Simulation summary

| Compound | Space group | Case | Theory | Result | lab value |
|---|---|---|---|---|---|
| Ge2SiN4 | I-42d | +2% biaxial strain in the (001) plane | DFT-PBEsol | lattice constant a 6.870 Å; lattice constant c 6.473 Å; density 4.988 g/cm³; mean distance to the nearest neighbour 1.781 Å; shortest distance from Ge to its first shell of neighbours 1.859 Å; longest distance from Ge to its first shell of neighbours 1.867 Å | - |
| hexagonal InN | - | (0001) biaxial strain, ε = +3% | DFT-PBEsol | lattice constant a 3.638 Å; lattice constant c 5.564 Å; density 6.710 g/cm³; mean distance to the nearest neighbour 2.175 Å; shortest distance from In to its first shell of neighbours 2.175 Å; longest distance from In to its first shell of neighbours 2.186 Å | unstrained InN (P63mc): a = 3.533, c = 5.693 Å (300 K); unstrained InN (hexagonal, P63mc): density 6.88 g/cm³ (298 K) |